First-principles data

HfCuAl in F-43m by PET-OMat-S (machine-learned potential) -> heat of formation -0.3 eV per atom
In$_2$S$_6$Zn$_3$ in No. 156 by PET-OMat-S (machine-learned potential) (remark: doubtful: it includes the strain energy of another functional's geometry) -> heat of formation -0.6 eV per atom
GeSi in No. 26 by AM05 -> heat of formation 0.0 eV per atom
B$_2$MgO$_6$Ti in No. 148 by MACE-MPA-0 (machine-learned potential) -> heat of formation -2.8 eV per atom
BiInSTe$_2$ in No. 160 by PBE+D3(BJ) -> heat of formation -0.3 eV per atom
AgF$_6$FeIn in No. 150 by PBE+U -> heat of formation -2.4 eV per atom
As$_3$Ga$_2$In$_3$P$_2$ in No. 160 by r2SCAN+rVV10 -> heat of formation -0.4 eV per atom
ZrCoNiSi2 in I-4m2 by DFT (PBEsol) -> heat of formation -0.9 eV per atom